DFT results

formula	symmetry	case	functional	computed E<sub>gap</sub> (HOMO-LUMO) [eV]
Mo<sub>2</sub>S<sub>2</sub>SeTe	P3m1	neutral vacancy on the Se sublattice (site 2 of 2), 36-atom cell	DFT-LDA	0.000